## reaction in which OH⁻ cleaves the B–O bond of the borosilicate glass model fragment B(OH)2-OSi(OH)3 in an aqueous medium, explicit solvation by 6 further H2O, 1 mol dm⁻³ etchant, by an associative mechanism
ωB97M-V/SMD//B3LYP-D4 results
remark: this method missed its lab check
activation free energy at 25 °C (largest rise from the reactants or any earlier minimum): 41.2 kJ mol⁻¹
log10 of the pseudo-first-order Eyring rate constant per bond in s⁻¹ at 25 °C and 1 mol/L etchant: 5.6

## H3PO4-mediated Ge–Si bond hydrolysis in Ge(SiH3)3–SiH3 (SiGe cluster model) in water, adduct-free direct pathway, 1 M etchant, 3 added explicit waters
ωB97M-V/C-PCM//B3LYP-D4 results
remark: this method missed its lab check; ωB97M-V's barriers for Ge and SiGe are far above those from measured etch rates
activation free energy at 25 °C (largest rise from the reactants or any earlier minimum): 205.1 kJ mol⁻¹
log10 of the pseudo-first-order Eyring rate constant per bond in s⁻¹ at 25 °C and 1 mol/L etchant: -23.1